Calculated properties

- O vacancy near the interface of amorphous Al₂O₃ on one-layer MoS₂, a-Al₂O₃ side, 3.7 Å from interface 1, site with 3 Al nearest neighbors: TASK (remark: one site in one model; one charge is only metastable; not converged with the cell's size; the same calculation in HSE06 missed its lab check) thermodynamic charge transition level ε(+1/0) relative to the valence band maximum of monolayer MoS₂ 2.33 eV
- an S vacancy with added 2 H near the interface of amorphous SiO2 on monolayer MoS2, 1.5 Å into the monolayer MoS2 from interface 1: TASK (remark: one site in one model; the same calculation in HSE06 missed its lab check) thermodynamic charge transition level ε(+2/+1) relative to the valence band maximum of monolayer MoS₂ 0.52 eV, thermodynamic charge transition level ε(+1/0) relative to the valence band maximum of monolayer MoS₂ 0.31 eV, thermodynamic charge transition level ε(0/-1) relative to the valence band maximum of monolayer MoS₂ 1.39 eV
- an O vacancy near the interface of amorphous HfO2 on monolayer MoS2, 3.0 Å into the amorphous HfO2 from interface 2, at a site bonded to 4 Hf: TASK (remark: one site in one model; one charge is only metastable; a nearby site is lower; a lower state of another sort isn't counted; a lower structure may be missing; the same calculation in HSE06 missed its lab check) thermodynamic charge transition level ε(+2/+1) relative to the valence band maximum of monolayer MoS₂ 2.68 eV